Simulation summary

We ran r²SCAN on an In atom (bonded to 5 O and 1 H; to 5 O without the defect; 1.89 Å from the defect) at an O vacancy holding one H (charge -1; as H on metal; the missing O was bonded to 2 In and 2 Zn; nearest metals Zn at 1.8 Å, In at 2.0 Å, In at 2.3 Å, Zn at 2.4 Å and Zn at 3.3 Å) in indium zinc oxide (amorphous, 1 In per 3 Zn) (remark: not checked against measurements; a learned potential made the glass; it may ionize in a larger cell; metals trap two of the electrons, and in HSE06 such forms are almost never as stable as charge +1; without the cell's charged background, about 0.2 eV higher per unit of positive charge; with the core hole its sign may differ) and found that its In 1s BE shift (initial state only) vs. mean In BE of the defect-free film is -0.04 eV and its In 1s binding energy shift without final-state effects, relative to the same atom in the absence of the defect is 0.00 eV.
When an In atom (bonded to 5 O; to 6 O without the defect; 3.95 Å from the defect) at an O vacancy (charge 0; the missing O was bonded to 2 In and 1 Ga; nearest metals Ga at 1.1 Å, In at 2.0 Å, In at 3.0 Å, Zn at 3.2 Å and In at 3.6 Å) in amorphous InGaZnO4 quenched at 270 K/ps is calculated with r²SCAN (remark: not checked against measurements; a learned potential made the glass; includes a lasting rearrangement of the glass; with the core hole its sign may differ), the In 1s BE shift (initial state only) vs. mean In BE of the defect-free film is 0.22 eV and the In 1s binding energy shift without final-state effects, relative to the same atom in the absence of the defect is 0.03 eV.
We ran r²SCAN on an In atom (bonded to 4 O; to 5 O without the defect; 3.60 Å from the defect) at an O vacancy holding two H (charge +2; as one H on metal and a hydroxyl; the missing O was bonded to 2 Ga and 1 Zn; nearest metals Ga at 1.7 Å, Zn at 1.9 Å, Ga at 2.5 Å, Ga at 3.1 Å and In at 3.5 Å) in amorphous In-Ga-Zn oxide (In:Ga:Zn = 1:3:2) (remark: not checked against measurements; a learned potential made the glass; without the cell's charged background, about 0.2 eV higher per unit of positive charge; with the core hole its sign may differ) and found that its In 1s BE shift (initial state only) vs. mean In BE of the defect-free film is 0.01 eV and its In 1s binding energy shift without final-state effects, relative to the same atom in the absence of the defect is 0.58 eV.
We ran r²SCAN on an In atom (with a share of the trapped electrons; neighbours O at 2.14, 2.16, 2.28 and 2.60 Å; nearest metal In at 2.84 Å; 4.36 Å from the defect) at interstitial H (charge -1; as a hydroxyl; nearest metals Ga at 2.4 Å, In at 2.5 Å, In at 2.6 Å, Zn at 2.7 Å and In at 3.0 Å) in In-Ga-Zn oxide (amorphous, 2:1:1 metal atomic ratio) (remark: not checked against measurements; a learned potential made the glass; it may ionize in a larger cell; metals trap two of the electrons, and in HSE06 such forms are almost never as stable as charge +1; without the cell's charged background, about 0.2 eV higher per unit of positive charge; with the core hole its sign may differ) and found that its In 1s BE shift (initial state only) vs. mean In BE of the defect-free film is 0.51 eV and its In 1s binding energy shift without final-state effects, relative to the same atom in the absence of the defect is 0.24 eV.